We ran HSE06@PBE on a two-dimensional crystal of monoclinic ordered SnS₀.₆Se₁.₄ [Cm] (1 ML) and found that its calculated energy band gap is 1.50 eV.
When a phosphorus atom occupying a sulfur lattice site (P_S) (next to 1 Cd and 3 Hg) in trigonal ordered Cd₀.₅Hg₀.₅S [P3m1] (1-in-18 replacement) is calculated with GGA-PBEsol, the lattice parameter along the a axis is 4.140 Å, the c-axis length is 6.766 Å, the ⟨d⟩ from the doped site to its 4 NNs is 2.453 Å and the ΔV/V (per-atom volumes) is -0.175 %.
We ran PET-OMat-S (machine-learned potential) on the (112̄0) face of WC-type molybdenum monocarbide (t_film = 4.3 Å) and found that its surface energy σ is 3.45 J/m2.
We ran GGA-PBE on the (0001) face of trigonal Ru-Co compound RuCo₂ [P3̄m1] (t_film = 6.1 Å) (remark: not the ground state) and found that its magnetization M is 0.89 μ_B/atom.
When an arsenic atom occupying a tellurium lattice site (As_Te) (next to 3 Sb) in a sheet of BiSbSTe₂ (dopant: As, 7.14%) is calculated with HSE (remark: doubtful: the k-mesh, or the interpolation on it, may be too coarse), the calculated width of the largest electronic gap close to E_F is 1.008 eV, the calculated electronic gap between occupied and empty levels is 0.032 eV, the net spin magnetic moment per cell is 1 μB and the maximum site-projected spin moment is 0.067 μB.
When a neutral lithium-on-silver antisite defect (Li_Ag) in cubic Li-Ag compound Li₃Ag [Fm3̄m] (32 atoms/cell) is calculated with GGA-PBEsol, the electronic density of states near the Fermi level (within about 0.4 eV) is 0.380 states/eV per atom.
When the (100) face of rutile vanadium dioxide [P4₂/mnm] (t_film = 6.9 Å) is calculated with GGA-PBE (remark: doubtful: it includes the strain energy of another functional's geometry), the surface energy σ is 0.67 J/m2.
When monoclinic ordered Ta₀.₅Nb₀.₅P [Cm] is calculated with GGA-PBE, the lattice parameter along the a axis is 11.91 Å, the length of lattice vector b is 3.340 Å, the c-axis length is 6.678 Å and the β (conventional cell) is 106.3 °.
When orthorhombic InGaAlAs₃ (indium gallium aluminum arsenide) [Imm2] is calculated with GGA-PBE (remark: doubtful: the gap is so narrow that the bands may be inverted), the hole effective mass m_h* harmonically averaged over directions is 0.061 m_e.
When the (101̄0) face of trigonal TiCrAlC (titanium chromium aluminum carbide) [P3̄m1] (t_film = 5.1 Å) is calculated with GGA-PBE (remark: doubtful), the mean nearest-neighbour (NN) spacing is 2.150 Å, the slab thickness between the outermost nuclei is 6.109 Å and the minimum nearest-neighbour distance is 1.918 Å.
When the (112̄0) face of rhombohedral ZnSiN₂ (zinc silicon nitride) [R3m] (t_film = 7.6 Å) is calculated with PBEsol+D3(BJ), the IP is 5.60 eV.
We ran WC on Ca3Ag3P2As [P-62m] and found that its formation energy is -0.86 eV per atom.
When the (100) surface of Cd5S4Se [Imm2] (6.2 Å film) is calculated with r²SCAN, the surface energy σ is 0.47 J/m2.
When a neutral C vacancy (next to 2 Ti and 4 Zr) in ZrTiC2 [P4/mmm] (32-atom cell, from the pure elements) is calculated with MACE-MPA-0 (machine-learned potential), the E_form is 0.63 eV.
We ran r²SCAN on rhombohedral TaMo₂N₃ (tantalum molybdenum nitride) [R32] and found that its electronic density of states near the Fermi level (within about 0.4 eV) is 0.492 states/eV per atom and its energy of mixing ΔE_mix (reference states: MoN and TaN, both in space group P6̄m2) is -2.979 meV per atom.
We ran HSE06@PBE on the (11-20) surface of LiBSe2 [P3m1] (3.5 Å film) and found that its IP is 6.24 eV.
We ran PET-OMat-S (machine-learned potential) on monoclinic CdGeSn₄S₃Se₃ [P2/m] and found that its θ_D from elastic constants is 232.8 K.
When In2GaAlSe3S3 [P1] is calculated with r²SCAN, the effective mass of electrons is 0.08 m_e.
We ran GGA-PBE on a neutral vacant fluorine site (Va_F) (site 2 of 4) in monoclinic TlBiF₄ (thallium bismuth fluoride) [P2₁] (relative to the pure elements, supercell of 24 atoms) and found that its E_form is 4.44 eV.
When the (010) face of orthorhombic InAl₂P₂As [Imm2] (t_film = 12.0 Å) is calculated with GGA-PBEsol, the mean nearest-neighbour (NN) spacing is 2.402 Å, the slab thickness between the outermost nuclei is 10.67 Å and the minimum nearest-neighbour distance is 2.350 Å.
When an antimony atom occupying a silicon lattice site (Sb_Si) (site 2 of 3) in monoclinic ordered PtGe₀.₂₅Si₀.₇₅ [Pm] (1-in-12 replacement) is calculated with GGA-PBEsol, the substitutional energy is 1.33 eV.
Experiment gives NiBi (P63/mmc) a = 4.07, c = 5.36 Å (NiAs type, composition may deviate from nominal). When NiAs-type NiBi [P63/mmc] is calculated with r²SCAN, the lattice parameter along the a axis is 4.122 Å, the c-axis length is 5.232 Å, the ρ_calc is 11.55 g/cm3, the mean nearest-neighbour (NN) spacing is 2.666 Å and the minimum nearest-neighbour distance is 2.616 Å.
We ran r²SCAN on a neutral vacant cesium site (Va_Cs) in rhombohedral CsLaS₂ (cesium lanthanum sulfide) [R3̄m] (biaxially strained by +2% in the (0001) plane (ordered-cell indices), supercell of 28 atoms) and found that its net spin magnetic moment per cell is 1 μB and its maximum site-projected spin moment is 0.086 μB.
When the (112̄0) face of trigonal ordered Mg₀.₅Cd₀.₅Se [P3m1] (t_film = 8.6 Å) is calculated with GGA-PBEsol, the surface energy σ is 0.41 J/m2.